| Crystal | Space group | Case | Functional | Remark | Result |
|---|---|---|---|---|---|
| NbPt12Al3 | P4/mmm | Cd substituting for Al (site 2 of 2), 1 in 6 | HSE06 hybrid DFT | - | electronic DOS in a window of about ±0.4 eV centered on the Fermi energy 0.401 states/eV per atom |
| Zr5Se7O | R3m | - | MACE-MPA-0 (machine-learned potential) | - | mean atomic volume 23.6 Å^3/atom |
| Zr2PS2 | R-3m | I substituting for S (I_{S}), 1 in 14 | HSE06+D3(BJ) | - | electronic DOS in a window of about ±0.4 eV centered on the Fermi energy 0.267 states/eV per atom |
| CuInGeO4 | Cc | Cr substituting for Ge (Cr_{Ge}), 1 in 4 | MGGAC | - | total spin moment per cell 1.996 μB |
| Ti3SnO8 | Immm | - | HSE06 hybrid DFT | - | mean interatomic distance between titanium and its 6 nearest neighbouring atoms 1.962 Å |
| (10-11) Mg3Au2Ag2 surface | R-3m | 11.7 Å film | DFT-LDA | - | electronic DOS in a window of about ±0.2 eV centered on the Fermi energy 0.356 states/eV per atom |
| (10-10) Y3RhPd2Sn3 surface | P-62m | 13.0 Å film | r²SCAN+SOC | - | work function 3.19 eV |
| (11-20) FeCoNi2 surface | P-3m1 | 3.7 Å film | optB88-vdW | - | electronic DOS in a window of about ±0.2 eV centered on the Fermi energy 1.490 states/eV per atom; electron spin polarization in an energy window around E_F -77.64 %; highest spin moment of any atom 3.030 μB |
| Ga3AlN3P | Pm | - | HSE06 hybrid DFT | - | calculated width of the largest electronic gap close to E_F 0.786 eV; calculated HOMO-LUMO energy gap ΔE_HL 0.786 eV |
| RhNiSi2 | P4mm | Cu substituting for Ni (Cu_{Ni}), 1 in 8 | r2SCAN meta-GGA | - | electronic DOS in a window of about ±0.4 eV centered on the Fermi energy 0.316 states/eV per atom |
| (10-10) YAlSi surface | P-62m | 6.0 Å film | r2SCAN meta-GGA | - | electronic DOS in a window of about ±0.2 eV centered on the Fermi energy 0.355 states/eV per atom |
| (10-11) Ni2CuSn4 surface | R-3m | 10.7 Å film | r2SCAN meta-GGA | - | electronic DOS in a window of about ±0.2 eV centered on the Fermi energy 0.377 states/eV per atom |
| Mg6Ir4ZnCdSi4 | Cm | - | r2SCAN meta-GGA | - | electronic DOS in a window of about ±0.4 eV centered on the Fermi energy 0.210 states/eV per atom; mixing enthalpy with respect to P3m1 Mg3Ir2ZnSi2 and P3m1 Mg3Ir2CdSi2 3.544 meV/atom |
| cubic RbNiF3 | - | Fe substituting for Ni (Fe_{Ni}), 1 in 6 | PBEsol+DMFT | - | largest lasting magnetic moment of any d shell in the paramagnetic regime 3.907 μB; largest instantaneous d-shell magnetic moment 3.919 μB |
| CoCr2SSe3 | P1 | neutral Se monovacancy (V_{Se}) (site 2 of 3), 28-atom cell, from the pure elements | PET-OMat-S (machine-learned potential) | doubtful | ΔE_f 1.87 eV |
| SrMnBi2 | C2 | neutral Mn monovacancy (V_{Mn}) (site 2 of 2), 32-atom cell | DFT (PBEsol) | - | mean outward relaxation of the nearest neighbours around the defect -0.198 Å; maximum host-atom displacement 0.263 Å |